pristine W(110), reaction SiMe2(C2H4CF3)(NMe2) → SiMe2(C2H4CF3)* + NMe2* (SiMe2(C2H4CF3)(NMe2) = (dimethylamino)dimethyl(3,3,3-trifluoropropyl)silane), lateral cell area: 1.13 nm²
functional: optB88-vdW//r2SCAN+rVV10
remark: not checked against measurements
energy change from isolated reactants to adsorbed products, surface annealed: -2.01 eV

pristine Ru(0001), reaction Hf(NMe2)4 → Hf(NMe2)3* + NMe2* (Hf(NMe2)4 = tetrakis(dimethylamido)hafnium) at a full inhibitor layer of 1,2,4-triazole (bound by triazole → C2H3N3*; 3.8 per nm²), less one molecule per cell,, 1.57 nm² periodic slab, gas held at 10 Pa
functional: transition-state theory on r2SCAN+rVV10
remark: not checked against measurements; from a constrained structure, not a true saddle; the inhibitors move aside, over an unknown barrier; the rate leaves out the wait in a deeper state, so may be far too fast; the top may be a constrained point on the way into the layer; with estimated vibrations
Arrhenius parameter Ea for the rate constant from the adsorbed state at 250 °C: 0.16 eV
log10 of the prefactor of the reaction from the adsorbed state in s⁻¹ at 250 °C: 12.1
log10 of the rate constant from the adsorbed state in s⁻¹ at 250 °C: 10.5
log kb (base 10, backward reaction, s⁻¹) at 250 °C: 2.9
log10 of the forward rate per site in s⁻¹ at 250 °C, ignoring the reverse reaction: 4.0

ZnInGaO₄ (indium gallium zinc oxide) (space group R3m, no. 160), La substitutional on In, ordered cell, neutral defect density 1e20 cm⁻³
functional: r2SCAN + T-matrix and Boltzmann transport
remark: this method missed its lab check; the real, disordered material conducts heat much less well
avg. phonon-defect relaxation rate 1/τ_def (f = 0.5 THz): 0.0086 ns⁻¹
avg. phonon-defect relaxation rate 1/τ_def (f = 1 THz): 0.19 ns⁻¹
avg. phonon-defect relaxation rate 1/τ_def (f = 1.5 THz): 31 ns⁻¹
avg. phonon-defect relaxation rate 1/τ_def (f = 2 THz): 5.9 ns⁻¹
avg. phonon-defect relaxation rate 1/τ_def (f = 3 THz): 31 ns⁻¹
avg. phonon-defect relaxation rate 1/τ_def (f = 4 THz): 46 ns⁻¹

asymmetric Σ3 (77-8)//(-1-14) tilt boundary about [1-10] in BCC Ta
functional: RPBE
remark: not checked against measurements; the work of separation may be too high; may not be converged
work of separation, W_sep: 4.64 J/m²